Computed values

monoclinic HfO₂ (space group P2₁/c, no. 14), C_O–Si_Hf, charge +3, spin 1/2, on the O site with 3 Hf at a mean 2.08 Å, about C1 symmetry, nucleus: Hf with 6 O at 2.02 to 2.23 Å and 1 C at 2.71 Å, 2.71 Å from the atom with the most spin by DD-PBE0 on HSE06 geometries (remark: the isotropic part lacks core polarization) → ¹⁷⁷Hf isotropic hyperfine parameter a_iso -14.2 MHz, axial part (A∥ − A_iso)/2 of the ¹⁷⁷Hf hyperfine tensor 4.66 MHz